{"compound": "lead metaniobate", "space_group": "C2/m", "method": "r2SCAN", "electron band mass [m_e]": 1.00}
{"compound": "SrCa2P2", "space_group": "P-3m1", "method": "rMGGAC", "remark": "doubtful: the run may have ended in a false, metastable or unconverged electronic or spin state", "electron band mass [m_e]": 0.74}
{"compound": "TaAlSeCl4", "space_group": "C2", "method": "r²SCAN+SOC", "electron band mass [m_e]": 2.53}
{"compound": "Cs2MgI3Br", "space_group": "Immm", "method": "vdW-DF-C09", "electron band mass [m_e]": 0.41}
{"compound": "RbNa2H2F", "space_group": "I4/mmm", "method": "r2SCAN", "electron band mass [m_e]": 1.14}
{"compound": "Ca4N2HI", "space_group": "R-3m", "method": "optB88-vdW", "electron band mass [m_e]": 0.77}
{"compound": "Zr3Si4C7", "space_group": "R3m", "method": "r2SCAN", "electron band mass [m_e]": 0.57}
{"compound": "tricalcium silicate", "space_group": "P-43m", "method": "AM05", "electron band mass [m_e]": 0.46}
{"compound": "cadmium orthogermanate", "space_group": "I-42m", "method": "r2SCAN", "electron band mass [m_e]": 0.28, "measured": "Cd2GeO4 (amorphous): electron mass = 0.33 m_e"}
{"compound": "ordered MgAl0.5In1.5Se4", "space_group": "R-3m", "method": "AK13", "electron band mass [m_e]": 0.48}
{"compound": "CaPbMo2O8", "space_group": "I-4", "method": "PBEsol", "electron band mass [m_e]": 2.03}
{"compound": "Y2ScInN4", "space_group": "Pmm2", "method": "PBEsol", "electron band mass [m_e]": 0.27}